DFT results

formula  symmetry  method  result  observed
2H-LiNbSe2  P63/mmc  r²SCAN+rVV10  mean atomic volume 18.0 Å3/atom  -
K$_{2}$SnO$_{2}$  No. 19  HSE06  calculated direct gap E$_{g}$^dir 3.14 eV; calculated electronic band gap E$_{g}$ with SOC included 3.14 eV; ρ$_{calc}$ 3.42 g cm⁻³; decomposition energy (negative if stable) -14 meV/atom  -
BiThGeTaO$_{8}$  No. 82  r²SCAN  calculated direct gap E$_{g}$^dir 4.29 eV; calculated electronic band gap E$_{g}$ with SOC included 3.63 eV  -
ScPtP  No. 216  HSE06  calculated direct gap E$_{g}$^dir 0.68 eV  -
CsAg$_{2}$Te$_{2}$  No. 139  r²SCAN+rVV10  total magnetic moment per atom 0.00 μB/atom  -
Rb2PtN2  Immm  r²SCAN+rVV10  total magnetic moment per atom 0.00 μB/atom  -
KTiF$_{5}$  No. 74  PBEsol  ρ$_{calc}$ 2.74 g cm⁻³  -
LiLa4CoO8  C2/m  r²SCAN+U  ρ$_{calc}$ 6.88 g cm⁻³; decomposition energy (negative if stable) -2 meV/atom  -
cobalt hydroxybromide  No. 166  r²SCAN  calculated band gap 1.48 eV  -
β-NaFeO2-type cadmium germanium nitride  -  r²SCAN  ρ$_{calc}$ 6.74 g cm⁻³; E$_{coh}$ 3.74 eV per atom  -
La$_{2}$InGa$_{2}$  No. 71  r²SCAN  mean atomic volume 26.3 Å3/atom  -
Mg2TcO4  Imma  r²SCAN  ρ$_{calc}$ 4.49 g cm⁻³; E$_{coh}$ 5.41 eV per atom  -
Hg$_{2}$FeWO$_{6}$  No. 12  r²SCAN+U  largest atom-resolved magnetic moment 3.92 Bohr magnetons; saturation magnetisation μ_0M_s 0.00 T; energy gain of the FM state over the most stable alternative spin configuration -46 meV per magnetic atom  -
SrHSeBr  No. 12  HSE06  calculated band gap 4.23 eV  -
Cs$_{2}$Mo$_{6}$Te$_{3}$S$_{3}$  No. 189  HSE06  calculated band gap 0.08 eV  -
BiAuSeCl$_{2}$  No. 63  r²SCAN+D3  mean atomic volume 25.6 Å3/atom  -
In2Cr6Se5S7  Imm2  r²SCAN  ΔE$_{f}$ -0.90 eV per atom  -
Ba$_{3}$NiFe$_{2}$O$_{9}$  No. 194  r²SCAN  mean atomic volume 12.5 Å3/atom  -
Li$_{2}$PbO$_{2}$  No. 11  r²SCAN  ΔE$_{f}$ -1.66 eV per atom  -
LuRh3Tl2  P-3m1  r²SCAN  ΔE$_{f}$ -0.40 eV per atom  -
NbIBr$_{2}$Cl  No. 71  r²SCAN+rVV10  ΔE$_{f}$ -1.07 eV per atom  -
AgIrO2  R-3m  HSE06  total magnetic moment per atom 0.00 μB/atom  -
NiSn  No. 194  PBE  calculated band gap 0.00 eV  -
CdClF  P31m  r²SCAN  calculated band gap 2.59 eV  -
Mn$_{2}$FeGe$_{2}$  No. 62  r²SCAN  ρ$_{calc}$ 7.07 g cm⁻³; decomposition energy (negative if stable) 62 meV/atom; E$_{coh}$ 3.87 eV per atom; N(E$_{F}$) 0.56 per eV per atom  -
Mg$_{2}$FeAl$_{3}$S$_{8}$  No. 160  r²SCAN  calculated direct gap E$_{g}$^dir 1.01 eV  -
Mg2OTe  Pna21  PBE  ρ$_{calc}$ 3.94 g cm⁻³; decomposition energy (negative if stable) 126 meV/atom; E$_{coh}$ 3.79 eV per atom  -
Au3I2Cl  Cmme  rev-vdW-DF2  mean atomic volume 29.8 Å3/atom  -
plumbous fluoride  No. 190  G0W0 with spin-orbit coupling  calculated band gap 5.96 eV  PbF2 (cubic, Fm-3m): band gap 5.0 eV
cubic cesium triiodogermanate  No. 221  r²SCAN+rVV10  total magnetic moment per atom 0.00 μB/atom  -
AgAl$_{3}$Te$_{5}$  No. 5  r²SCAN  ΔE$_{f}$ -0.50 eV per atom  -
CoMnF4  P2/m  r²SCAN+U  largest atom-resolved magnetic moment 4.26 Bohr magnetons; saturation magnetisation μ_0M_s 0.31 T; energy gain of the FM state over the most stable alternative spin configuration -14.5 meV per magnetic atom  -